Simulation summary

When the W$_{\mathrm{i}}$ defect in bixbyite lanthana is calculated with DD-RSH-CAM (remark: a lower state may be missing; spin-orbit coupling matters here, and is left out; less sure for a partly filled d or f shell; r2SCAN misplaces the host's 4f levels; a charge may not be stable; the host's gap may be too wide; this method missed its lab check), the transition level ε(2+/+) measured from the VBM is 4.58 eV and the transition level ε(2+/+) measured down from the CBM is 1.64 eV.
We ran rev-vdW-DF2 on cyclo[C(CHCH$_{2}$)CHCHCHCH] on the mixed Ni/Si-terminated (010) surface of NiSi (b < a < c setting) and found that its nearest-neighbour C_ads–Si_surf distance is 1.94 Å, its nearest-neighbour C_ads–Ni_surf distance is 2.17 Å and its maximum C-C bond length within the adsorbate is 1.53 Å.
When the Al$_{\mathrm{Si}}$–H$_{\mathrm{i}}$ center in beta-silicon nitride (total magnetic moment 0 μB for q = 0 and 1 μB for q = -1, metastable configuration at q = 0) is calculated with DD-r2SCAN + one-dimensional multiphonon theory with HSE06 coupling (remark: a lower electronic state was found; one charge is never the lowest (negative U); one vibration describes it poorly; from an extrapolated curve; such values missed their lab check badly, and real capture can be far faster), the direct NMP electron capture cross section, 300 K, charge state 0 is 1.4e-15 cm².
We ran r2SCAN+rVV10 on the band of the C-H stretch of CH3 bonded to N (one mode per cell) at the reacting site after the step O-H* + HfCp(NMe2)3 → O-Hf(NMe2)3* + CpH on α-cristobalite SiO2(101) with 4.9 single silanols per nm² (1.6 nm² cell) (remark: not checked against measurements; the product may have lower forms) and found that its IR intensity per cell with the field normal to the surface is 8.9 km/mol.